Computed values

1. Fe3 Pt2 Si2 [C2/m]: SevenNet-0 (machine-learned potential) volume per atom 12.9 Å3/atom
2. Ga2 Ru1 [Fddd]: r2SCAN volume per atom 14.0 Å3/atom
3. Cu1 O1 Y3 [Cmcm]: r2SCAN volume per atom 20.4 Å3/atom
4. Pt1 S4 Se2 Sn1 Ti1 [Cm]: rev-vdW-DF2 volume per atom 21.0 Å3/atom
5. Cu1 Ni1 O2 [I4_122]: PBEsol volume per atom 10.1 Å3/atom
6. Ti4WRu3 [P4/mmm]: r²SCAN+rVV10 volume per atom 14.7 Å3/atom
7. ZrNbMn2 [Fm-3m]: SevenNet-l3i5 (machine-learned potential) volume per atom 15.7 Å3/atom
8. Hf1 O4 Sn1 [I4_1/amd]: r2SCAN volume per atom 12.9 Å3/atom